Calculated properties

## gaseous MoO2Cl2(NHMe2), name: dichloro(dimethylamine)dioxomolybdenum
binary-encounter-Bethe (BEB) theory on Hartree-Fock orbitals with an ωB97M-V threshold results
remark: not checked against measurements; Hartree-Fock's electronic state may differ from DFT's
electron-impact ionization rate coefficient (Maxwellian electrons, kT = 2 eV): 2.2e-16 m³/s
electron-impact ionization rate coefficient (Maxwellian electrons, kT = 3 eV): 2.3e-15 m³/s
electron-impact ionization rate coefficient (Maxwellian electrons, kT = 5 eV): 1.9e-14 m³/s
electron-impact ionization rate coefficient (Maxwellian electrons, kT = 10 eV): 1.1e-13 m³/s

## gaseous GaMe(CF3), name: methyl(trifluoromethyl)gallium
binary-encounter-Bethe (BEB) theory on Hartree-Fock orbitals with an ωB97M-V threshold results
remark: not checked against measurements
electron-impact ionization rate coefficient (Maxwellian electrons, kT = 2 eV): 2.7e-16 m³/s
electron-impact ionization rate coefficient (Maxwellian electrons, kT = 3 eV): 1.7e-15 m³/s
electron-impact ionization rate coefficient (Maxwellian electrons, kT = 5 eV): 1e-14 m³/s
electron-impact ionization rate coefficient (Maxwellian electrons, kT = 10 eV): 5.5e-14 m³/s

## gaseous MoCl, name: molybdenum monochloride
binary-encounter-Bethe (BEB) theory on Hartree-Fock orbitals with an ωB97M-V threshold results
remark: not checked against measurements; Hartree-Fock's electronic state may differ from DFT's
electron-impact ionization rate coefficient (Maxwellian electrons, kT = 2 eV): 5.3e-16 m³/s
electron-impact ionization rate coefficient (Maxwellian electrons, kT = 3 eV): 3.5e-15 m³/s
electron-impact ionization rate coefficient (Maxwellian electrons, kT = 5 eV): 1.9e-14 m³/s
electron-impact ionization rate coefficient (Maxwellian electrons, kT = 10 eV): 8e-14 m³/s

## gaseous Co(CO)4, name: tetracarbonylcobalt
binary-encounter-Bethe (BEB) theory on Hartree-Fock orbitals with an ωB97M-V threshold results
remark: not checked against measurements; Hartree-Fock's electronic state may differ from DFT's
electron-impact ionization rate coefficient (Maxwellian electrons, kT = 2 eV): 3.4e-16 m³/s
electron-impact ionization rate coefficient (Maxwellian electrons, kT = 3 eV): 1.9e-15 m³/s
electron-impact ionization rate coefficient (Maxwellian electrons, kT = 5 eV): 1.1e-14 m³/s
electron-impact ionization rate coefficient (Maxwellian electrons, kT = 10 eV): 6.2e-14 m³/s